First-principles data

When FeCo (#166) is calculated with DFT (PBEsol), the cell parameter a is 2.493 angstrom, the c is 12.10 angstrom, the density is 8.780 g/cm3, the mean nearest-neighbour distance is 2.477 angstrom and the smallest interatomic separation is 2.477 angstrom. In experiments on FeCo (phase not stated), the density is 8.031 g/cm³.
We ran DFT-LDA on the (100) surface of Tl2PbSnTe4 (C2/m) (14.8 Å film) and found that its DOS within ~0.2 eV of EF is 0.365 states/eV per atom.